Within r2SCAN+U, ordered Rb0.5Na0.5CrO2 (R-3m, No. 166) is found to have a volume per atom of 11.6 Å^3/atom.
Within r2SCAN, Mn2FeAl (P4mm, No. 99) is found to have a D_calc of 6.01 g/cm³, a cohesive energy Ec of 3.82 eV per atom and a DOS at the Fermi level of 0.49 per eV per atom.
Within r2SCAN, LiHf3H8 (Pm-3m, No. 221) is found to have a D_calc of 9.01 g/cm³, a cohesive energy Ec of 3.80 eV per atom and a DOS at the Fermi level of 0.14 per eV per atom.
CsK3Se (P6_3/mmc, No. 194) was studied in PBE, where its volume per atom equals 71.2 Å^3/atom.